freestanding (112)-oriented tetragonal Hf0.5Zr0.5O2 (P42/nmc) thin film with a thickness of 8 cation layers, indices based on a 3.6 × 3.6 × 5.2 Å unit cell, alternating Hf/Zr layers, 1 substitution(s) of 2 F for one O per 37 Å² on each side
functional: one-shot HSE06 on r2SCAN+rVV10 orbitals and geometries
remark: not checked against measurements; the film left that phase as it relaxed, and what it became depends on the search; rough, as the bare film leaves this phase
E_sub per substitution of 2 F for one O on the pristine slab, using HF and producing H2O (negative when energetically favoured): -3.068 eV

a free-standing (011) film of 8 cation layers cut from polar orthorhombic (Pca21) HfO2, polar axis c, 1×2 cell, with 3 × (OH⁻ added on the positive face and H⁺ added on the negative face) per 74 Å² cell
functional: r2SCAN on r2SCAN+rVV10 geometries
remark: not checked against measurements; includes the effect of the field from its faces' net charge; it may have no barrier to the lower form; rough, as the bare film leaves this phase; only metastable
energy of reaction of the pristine film with H2O, per charge pair formed on its faces (negative if exothermic): -1.078 eV